{"formula": "LiNiC2O6", "sg": "R-3", "xc": "DFT (PBEsol)", "average DOS within approximately ±0.2 eV of the Fermi level [states/eV per atom]": 0.479, "spin polarisation in the vicinity of the Fermi level [%]": 100, "largest atomic spin magnetic moment [μB]": 0.850}
{"formula": "DyTi2InGa3", "sg": "Fmm2", "xc": "DFT (PBEsol)", "average DOS within approximately ±0.2 eV of the Fermi level [states/eV per atom]": 1.775, "spin polarisation in the vicinity of the Fermi level [%]": -54.24, "largest atomic spin magnetic moment [μB]": 4.713}
{"formula": "La3SnC2", "sg": "I4/mmm", "xc": "r2SCAN meta-GGA", "average DOS within approximately ±0.2 eV of the Fermi level [states/eV per atom]": 0.311}
{"formula": "Rh4Ni3", "sg": "Cm", "xc": "optB88-vdW", "average DOS within approximately ±0.2 eV of the Fermi level [states/eV per atom]": 1.665, "spin polarisation in the vicinity of the Fermi level [%]": -8.51, "largest atomic spin magnetic moment [μB]": 0.425}
{"formula": "CaAg2GeO4", "sg": "I222", "case": "cell parameters taken from SrAg2GeO4", "xc": "vdW-DF-cx", "average DOS within approximately ±0.2 eV of the Fermi level [states/eV per atom]": 0.048}
{"formula": "Sr2Zn3Al5", "sg": "P-4m2", "case": "-3% equibiaxial strain in (110)", "xc": "DFT (PBEsol)", "remark": "doubtful", "average DOS within approximately ±0.2 eV of the Fermi level [states/eV per atom]": 0.341}
{"formula": "Ag4Ni5", "sg": "I4/mmm", "xc": "DFT (PBEsol)", "average DOS within approximately ±0.2 eV of the Fermi level [states/eV per atom]": 1.099, "spin polarisation in the vicinity of the Fermi level [%]": -50.40, "largest atomic spin magnetic moment [μB]": 0.534}
{"formula": "BaPd2Ga", "sg": "R-3m", "case": "-1% biaxial strain in the (0001) plane", "xc": "rev-vdW-DF2", "average DOS within approximately ±0.2 eV of the Fermi level [states/eV per atom]": 0.472, "average Fermi velocity [10⁵ m/s]": 5.098}
{"formula": "WAlGe", "sg": "I4mm", "xc": "MS-B86bl", "average DOS within approximately ±0.2 eV of the Fermi level [states/eV per atom]": 0.467, "average Fermi velocity [10⁵ m/s]": 3.768}
{"formula": "Y2Sc2BiSe3", "sg": "Cmmm", "xc": "HSE06 hybrid DFT", "average DOS within approximately ±0.2 eV of the Fermi level [states/eV per atom]": 0.415, "isotropic shear modulus μ (Hill approximation) [GPa]": 41.00, "E_VRH [GPa]": 104.8, "polycrystalline Poisson's ratio ν (Hill average)": 0.278, "vL (polycrystal) [km/s]": 4.620, "S-wave velocity of the polycrystalline material [km/s]": 2.564}
{"formula": "layered perovskite Sr2MoO4", "xc": "rev-vdW-DF2", "average DOS within approximately ±0.2 eV of the Fermi level [states/eV per atom]": 0.371}
{"formula": "Co2RuNi2Al5", "sg": "P4mm", "case": "[001] axis strained uniaxially by -1.5%", "xc": "N12", "average DOS within approximately ±0.2 eV of the Fermi level [states/eV per atom]": 0.467, "spin polarisation in the vicinity of the Fermi level [%]": 6.03, "largest atomic spin magnetic moment [μB]": 0.276, "total energy per atom referenced to zero strain [meV atom⁻¹]": 1.279, "uniaxial stress (+ tensile, − compressive) [GPa]": -3.664}
{"formula": "CaPtGa6", "sg": "P4/mmm", "case": "+1% biaxial strain in (001), no Poisson relaxation", "xc": "vdW-DF-C09", "average DOS within approximately ±0.2 eV of the Fermi level [states/eV per atom]": 0.279}
{"formula": "TaMoS2Se2", "case": "freestanding sheet, uniaxial Δa/a0 = +1%, with a the shortest lattice vector", "xc": "BEEF-vdW", "average DOS within approximately ±0.2 eV of the Fermi level [states/eV per atom]": 0.544, "total energy per atom referenced to zero strain [meV atom⁻¹]": 1.028, "in-plane uniaxial stress (+ tensile, − compressive) [N/m]": 1.014}
{"formula": "Fe6BSi2", "sg": "P-62m", "xc": "PBEsol+SOC", "average DOS within approximately ±0.2 eV of the Fermi level [states/eV per atom]": 0.574, "largest atomic spin magnetic moment [μB]": 2.198, "largest magnitude of the atomic orbital moment μL [μB]": 0.050}
{"formula": "Rb3CrTe4", "sg": "I-43m", "xc": "r2SCAN meta-GGA", "average DOS within approximately ±0.2 eV of the Fermi level [states/eV per atom]": 0.648, "spin polarisation in the vicinity of the Fermi level [%]": 98.17, "largest atomic spin magnetic moment [μB]": 2.393}
{"formula": "Pb2ZnTcO6", "sg": "I4/m", "xc": "r2SCAN meta-GGA", "remark": "doubtful: a missing or small moment may come from starting with too little spin, or none", "average DOS within approximately ±0.2 eV of the Fermi level [states/eV per atom]": 0.454}
{"formula": "GaB3N3As", "sg": "P3m1", "xc": "vdW-DF-cx", "average DOS within approximately ±0.2 eV of the Fermi level [states/eV per atom]": 0.092}
{"formula": "ε-Ti2N", "sg": "P42/mnm", "case": "+4.5% shear strain between [110] and [001]", "xc": "r²SCAN-L", "average DOS within approximately ±0.2 eV of the Fermi level [states/eV per atom]": 0.483}
{"formula": "MgIn", "sg": "C2/m", "xc": "MS0", "average DOS within approximately ±0.2 eV of the Fermi level [states/eV per atom]": 0.409}
{"formula": "ZrAu2Al", "sg": "P63/mmc", "case": "-1.6% equibiaxial strain in (0001)", "xc": "DFT (PBEsol)", "average DOS within approximately ±0.2 eV of the Fermi level [states/eV per atom]": 0.538, "total energy per atom referenced to zero strain [meV atom⁻¹]": 7.960, "average in-plane stress (σxx + σyy)/2 (tensile > 0) [GPa]": -4.340}
{"formula": "Ti2Fe2Ir2SnAl", "sg": "P-4m2", "xc": "AM05", "average DOS within approximately ±0.2 eV of the Fermi level [states/eV per atom]": 0.454, "spin polarisation in the vicinity of the Fermi level [%]": 86.55, "largest atomic spin magnetic moment [μB]": 0.624}
{"formula": "MoAg", "sg": "Pmma", "case": "cell parameters taken from MoPt", "xc": "r2SCAN meta-GGA", "average DOS within approximately ±0.2 eV of the Fermi level [states/eV per atom]": 0.684, "average Fermi velocity [10⁵ m/s]": 4.600}
{"formula": "Mo7RhNi2", "sg": "P3m1", "case": "cell parameters taken from Ru7RhNi2", "xc": "v2-sregTM", "average DOS within approximately ±0.2 eV of the Fermi level [states/eV per atom]": 0.936}
{"formula": "Ce2Pt4ZnSn3", "sg": "P-4m2", "case": "-2.25% biaxial strain in the (110) plane", "xc": "r2SCAN meta-GGA", "remark": "doubtful: the cells may be in different spin or electronic states, so their differences needn't come from the stated change", "average DOS within approximately ±0.2 eV of the Fermi level [states/eV per atom]": 1.810, "spin polarisation in the vicinity of the Fermi level [%]": 71.13, "largest atomic spin magnetic moment [μB]": 0.907}
{"formula": "ZrTiGeSi3", "sg": "C2", "case": "uniaxially strained by +3.6% along [001], zero transverse strain", "xc": "DFT (PBEsol)", "average DOS within approximately ±0.2 eV of the Fermi level [states/eV per atom]": 0.379, "total energy per atom referenced to zero strain [meV atom⁻¹]": 18.50, "uniaxial stress (+ tensile, − compressive) [GPa]": 10.61}
{"formula": "Sc2AlCo3", "sg": "R-3m", "case": "cell parameters taken from Sc2FeCo3", "xc": "DFT-LDA", "average DOS within approximately ±0.2 eV of the Fermi level [states/eV per atom]": 1.390}
{"formula": "Pd2Ni3GeSi3", "sg": "Amm2", "xc": "LAK", "remark": "doubtful", "average DOS within approximately ±0.2 eV of the Fermi level [states/eV per atom]": 0.327}
{"formula": "Ti4Si3Ge", "sg": "P2/m", "xc": "r²SCAN+rVV10", "average DOS within approximately ±0.2 eV of the Fermi level [states/eV per atom]": 0.499}
{"formula": "NbMnGa", "sg": "I4mm", "case": "on the lattice of VMnGa", "xc": "r2SCAN meta-GGA", "average DOS within approximately ±0.2 eV of the Fermi level [states/eV per atom]": 0.866, "average Fermi velocity [10⁵ m/s]": 2.573}
{"formula": "NbTa2W5", "sg": "Pm", "xc": "HSE03", "average DOS within approximately ±0.2 eV of the Fermi level [states/eV per atom]": 0.495}
{"formula": "Ru3ZnSi2", "sg": "P4/mmm", "case": "3 GPa", "xc": "DFT-LDA", "average DOS within approximately ±0.2 eV of the Fermi level [states/eV per atom]": 0.625}